First-principles data

[r²SCAN] α-PdCl2, temperature: 600, doping: 21: conductivity effective mass m*c at 600 K for an electron concentration of 10²¹ cm⁻³ = 1.22 m0, Nv*K* at 600 K for an electron density of 10²¹ cm⁻³ = 3.6, n-type PF_max (best axis, 600 K, τ = 10 fs) = 116.4 μW/(cm K²), inertial (conductivity) effective mass at 10²¹ holes/cm³ and 600 K = 3.65 m0, hole complexity factor at 600 K and p = 10²¹ cm⁻³ = 2.1, p-type PF_max (best axis, 600 K, τ = 10 fs) = 61.1 μW/(cm K²)
[r²SCAN] HfS2 (P63mc), temperature: 600, doping: 21: conductivity effective mass m*c at 600 K for an electron concentration of 10²¹ cm⁻³ = 0.71 m0, Nv*K* at 600 K for an electron density of 10²¹ cm⁻³ = 8.4, n-type PF_max (best axis, 600 K, τ = 10 fs) = 127.5 μW/(cm K²), inertial (conductivity) effective mass at 10²¹ holes/cm³ and 600 K = 0.97 m0, hole complexity factor at 600 K and p = 10²¹ cm⁻³ = 2.8, p-type PF_max (best axis, 600 K, τ = 10 fs) = 40.3 μW/(cm K²)
[r²SCAN] Tl3NbS4 (I-43m), temperature: 600, doping: 21: conductivity effective mass m*c at 600 K for an electron concentration of 10²¹ cm⁻³ = 1.81 m0, Nv*K* at 600 K for an electron density of 10²¹ cm⁻³ = 1.3, n-type PF_max (best axis, 600 K, τ = 10 fs) = 20.4 μW/(cm K²), inertial (conductivity) effective mass at 10²¹ holes/cm³ and 600 K = 1.37 m0, hole complexity factor at 600 K and p = 10²¹ cm⁻³ = 3.1, p-type PF_max (best axis, 600 K, τ = 10 fs) = 45.1 μW/(cm K²)
[r²SCAN] LiNbCl6 (R-3), temperature: 600, doping: 21: conductivity effective mass m*c at 600 K for an electron concentration of 10²¹ cm⁻³ = 4.78 m0, Nv*K* at 600 K for an electron density of 10²¹ cm⁻³ = 0.7, n-type PF_max (best axis, 600 K, τ = 10 fs) = 19.6 μW/(cm K²), inertial (conductivity) effective mass at 10²¹ holes/cm³ and 600 K = 5.59 m0, hole complexity factor at 600 K and p = 10²¹ cm⁻³ = 1.0, p-type PF_max (best axis, 600 K, τ = 10 fs) = 29.7 μW/(cm K²)
[r²SCAN] CsNbBr6 (F-43m), temperature: 600, doping: 21: conductivity effective mass m*c at 600 K for an electron concentration of 10²¹ cm⁻³ = 3.14 m0, Nv*K* at 600 K for an electron density of 10²¹ cm⁻³ = 1.2, n-type PF_max (best axis, 600 K, τ = 10 fs) = 25.9 μW/(cm K²), inertial (conductivity) effective mass at 10²¹ holes/cm³ and 600 K = 2.28 m0, hole complexity factor at 600 K and p = 10²¹ cm⁻³ = 1.9, p-type PF_max (best axis, 600 K, τ = 10 fs) = 33.3 μW/(cm K²)
[r²SCAN] marcasite-type FeSe2, temperature: 600, doping: 21: conductivity effective mass m*c at 600 K for an electron concentration of 10²¹ cm⁻³ = 1.65 m0, Nv*K* at 600 K for an electron density of 10²¹ cm⁻³ = 5.6, n-type PF_best/PF_worst at 600 K and the optimal doping for the best axis = 1.4, hole complexity factor at 600 K and p = 10²¹ cm⁻³ = 2.3, thermoelectric power factor (PF) anisotropy ratio, best/worst axis, with hole doping optimised for the best axis (T = 600 K) = 1.2